Fe-57 Moessbauer spectrometry of C$_{24}$H$_{16}$Cu$_{2}$FeI$_{4}$N$_{8}$ (No. 2) was studied in r2SCAN+rVV10, where its Fe isomer shift relative to α-Fe equals 0.32 mm/s, its quadrupole splitting ΔE$_{Q}$ of Fe equals 0.58 mm/s, its electric field gradient (EFG) V$_{zz}$ at iron nuclei equals 3.35 ×10²¹ V/m² and its Fe-site field-gradient asymmetry parameter equals 0.45.
Sc$_{6}$SnSe$_{5}$ (No. 12) was studied in DFT-r2SCAN, where its avg. Bader charge (Sc) equals 1.58 e, its avg. Bader charge (Sn) equals -1.79 e and its avg. Bader charge (Se) equals -1.54 e.
Within DFT-r2SCAN, Zr3Ti2Bi3 (P63/mcm) is found to have an unsigned quadrupole coupling constant (QCC) of Ti of 19.0 MHz, a Ti NQR frequency ν$_{NQR}$ (highest line) of 4.07 MHz, an electric field gradient (EFG) V$_{zz}$ at bismuth nuclei of 26.0 ×10²¹ V/m², a Bi-site field-gradient asymmetry parameter of 0.48, an unsigned quadrupole coupling constant (QCC) of Bi of 265 MHz and a Bi NQR frequency ν$_{NQR}$ (highest line) of 43.4 MHz.
Sr$_{4}$Sn$_{2}$N (No. 141) was studied in DFT-r2SCAN, where its D(E$_{F}$) with spin-orbit interaction equals 0.37 per eV per atom.
Within r2SCAN+U, K2CoSnO4 (I-4) is found to have a formation energy relative to the convex hull of 46 meV per atom, a D$_{calc}$ of 4.04 g/cc and a formation energy E$_{f}$ calculated with spin–orbit coupling (SOC) of -1.671 eV per atom.
Within DFT-r2SCAN, SrCuIn5 (P4/mmm) is found to have an enthalpy of formation of -0.2 eV per atom.
CrI2 (C2/m) was studied in r2SCAN+U+rVV10, where its hole effective mass at 9° from [10$\bar{1}$] equals 0.76 mₑ, its hole effective mass at 9° from [101] equals 3.1 mₑ and its effective mass of holes in the b direction equals 6.2 mₑ.
C$_{13}$H$_{16}$N$_{2}$O$_{2}$S (No. 2) was studied in DFT-HSE06, where its computed bandgap equals 3.2 eV.